Computed values

1. the aqueous oxidation of the Si-Si bond of SiF3-SiH2OH (a cluster model of silicon) by HO2⁻, 3 further explicit waters, etchant at 1 mol/L, multistep oxidation: ωB97M-V/SMD//B3LYP-D4 (remark: this method missed its lab check; the change with temperature is unreliable) Gibbs energy barrier at 80 °C (largest rise from the reactants or any minimum reached first, even off the path) 67.2 kJ/mol, log10 of the Eyring rate per bond in s⁻¹ (80 °C, 1 mol/L of etchant) 2.9
2. Si3H8* → SiH3SiH2* + SiH3* on Si-terminated NbSi2(10-12) with 7.8 CH3 nm⁻² preadsorbed, in-plane cell area 1.53 nm²: r2SCAN+rVV10//rev-vdW-DF2 (remark: the same calculation in rev-vdW-DF2 missed its lab check on clean surfaces' barriers; the surface itself rearranges; it may split as it lands; the saddle has no imaginary mode on a rigid slab; the layer rearranges into a higher form than its reference, and a lower one may exist; may include a further rebuilding of the surface; further bonds break past the saddle) activation barrier from the adsorbed reactant 1.18 eV